Simulation summary

Ta2AsP (space group #44), Hf(Ta) (next to 2 As and 4 P), 5.56% Hf-doped by PBE => a 3.386 Å, length of lattice vector b 3.424 Å, lattice parameter c 11.62 Å, average distance from the impurity site to the 6 nearest atoms 2.622 Å, atomic volume change ΔΩ/Ω0 0.671 %
Hf2Zr2AuCu (100) surface (space group #12), 5.6 Å thick layer by PBEsol => DOS near EF (about ±0.2 eV) 1.991 states/eV per atom
Cr3Si (110) surface (space group #225), 4.0 Å thick layer by PBE (remark: doubtful) => DOS near EF (about ±0.2 eV) 0.681 states/eV per atom, spin polarization near EF 28.27 %, max. atomic spin moment ms 2.027 μB
PdAu (space group #166) by PBE (remark: doubtful: it includes the strain energy of another functional's geometry) => formation enthalpy -0.03 eV per atom
In5AlP6 (space group #25) by PET-OMat-S (machine-learned potential) => mean atomic volume 25.4 A^3/atom
Ag5InSnSb (space group #25), Sn(In) (q = 0), 32-site supercell, all Δμ = 0 relative to the elemental phases by LDA (remark: doubtful: it includes the strain energy of another functional's geometry) => ΔEf 0.26 eV
MgCl2, nanosheet by PBEsol => mean in-plane stiffness (2D Young's modulus) 37.83 N/m
orthorhombic GeS (space group #62), nanosheet, 2-layer-thick film by LDA => cleaving energy 0.50 J/m^2